Computed values

[r2SCAN+rVV10] Fr3H2I (P-3m1): splitting of the top two valence bands = 0.45 eV
[r2SCAN] CaAu2Zn3 (P6/mmm): N(EF) = 0.37 per eV per atom
[r2SCAN] SrMg4Al (Pmma): n(Al 3p) per atom summed over filled states = 3.9, barycentre of the filled part of the Al 3p band referenced to the Fermi energy = -2.19 eV
[r2SCAN+U] AgCoRhF6 (P312): magnetic moment on the cobalt atom = 2.65 μ_B
[r2SCAN] Sc3AuGe3 (C2/m): average net Bader charge per Sc atom = 1.52 e, average net Bader charge per Au atom = -1.26 e, average net Bader charge per Ge atom = -1.10 e
[r2SCAN] Ca3Mg2Zn9 (Immm): plasma frequency = 4.36 eV, square root of the mean-square Fermi velocity = 6.15 ×10⁵ m/s, ρλ = 17.1 ×10⁻¹⁶ Ω m², minimum plasma frequency = 4.05 eV, largest intraband plasma frequency = 4.82 eV, ρλ product along the best axis = 14.2 ×10⁻¹⁶ Ω m²
[HSE06] double perovskite Sr2DySbO6 (remark: 4f levels left out): calculated band-gap energy = 5.70 eV
[r2SCAN] AlAsO4 (Cmmm): me* along c = 0.28 mₑ, me* along a = 0.30 mₑ, electron effective mass along b = 0.55 mₑ
[r2SCAN+rVV10] C5H11N3S (P21/c): formation enthalpy = -0.11 eV/atom
[r2SCAN] MgRhAu (Cm): C11 = 200 GPa, C12 = 127 GPa, C13 = 91.3 GPa, C22 = 191 GPa, C23 = 111 GPa, C33 = 229 GPa
[r2SCAN] TiNb4Tc5 (P4/mmm): dip position in the reflection spectrum = 470 nm, reflectance at the local minimum of the reflection spectrum = 57 %
[r2SCAN+U] Mn3TiO8 (P63mc): average volume per atom = 10.4 Å³/atom
[r2SCAN] FrK2Ho(PO4)2 (P-3m1): me* = 0.44 mₑ
[HSE06] Rb2InWF6 (Fm-3m): magnitude of the largest W magnetic moment within atomic spheres = 1.49 μ_B
[r2SCAN] Ca2NbPt3Ge4 (P-4m2): average net Bader charge per Ca atom = 1.45 e, average net Bader charge per Nb atom = 1.10 e, average net Bader charge per Pt atom = -1.29 e, average net Bader charge per Ge atom = -0.03 e
[r2SCAN+rVV10] Li2BaSb2 (I4/mmm): Ba NQCC (absolute value) = 25.2 MHz, highest ν_NQR(Ba) = 12.6 MHz, principal component of the electric field gradient at the antimony site = 44.5 ×10²¹ V/m², EFG asymmetry parameter η at the Sb site = 0.00, Sb NQCC (absolute value) = 584 MHz, highest ν_NQR(Sb) = 175 MHz
[r2SCAN] Yb3Zn11 (Immm): average volume per atom = 17.4 Å³/atom
[r2SCAN+SOC] PbGeO3 (Pm-3m): SOC-induced valence-band spin splitting = 0.00 meV, valence-band spin-splitting coefficient α = 0.00 eV Å, spin-splitting energy ΔE (CB) = 0.00 meV, conduction-band spin-splitting coefficient α = 0.00 eV Å
[r2SCAN] FeNiPd14 (Amm2): ρ × λ (worst axis) = 14.0 ×10⁻¹⁶ Ω m², charge-current spin polarization Pj = 33 %
[r2SCAN+U shifted to the HSE06 gap] W2(PO4)3 (R-3): n(0) = 1.90, electronic part of the relative permittivity (εel) = 3.61, 589 nm refractive index = 1.97, Δn (long-wavelength limit) = 0.047, birefringence (λ = 589 nm) = 0.066, direct optical absorption onset E_onset at 1 μm⁻¹ = 1.39 eV
[r2SCAN+U] NaPuWO4(SeO4) (I-4): principal component of the electric field gradient at the sodium site = -0.041 ×10²¹ V/m², EFG asymmetry parameter η at the Na site = 0.18, Na NQCC (absolute value) = 0.104 MHz, highest ν_NQR(Na) = 0.052 MHz, principal component of the electric field gradient at the tungsten site = 12.3 ×10²¹ V/m², EFG asymmetry parameter η at the W site = 0.13
[r2SCAN] La6RuPt2 (P21/c): formation enthalpy = -0.69 eV/atom
[r2SCAN+U+rVV10] Tl3NiCl6 (P21/c): Tl 6s contribution to N(EF) in states per eV per Tl atom = 0.17, Tl 6p contribution to N(EF) in states per eV per Tl atom = 0.002, Ni 3d contribution to N(EF) in states per eV per Ni atom = 0.086, Cl 3p contribution to N(EF) in states per eV per Cl atom = 0.11
[r2SCAN+rVV10] Ruddlesden-Popper Ba3Zr2S7 (P42/mnm): Zr–S nearest-neighbor distance = 2.51 Å, Ba–S nearest-neighbor distance = 3.09 Å